Simulation summary

formula  system  method  film thickness (nucleus to nucleus) [angstrom]  minimum atomic pair distance r_min [angstrom]
β-lithium aluminium hydride  (0 0 1) face, 10.4 Å film  HSE06  9.528  1.627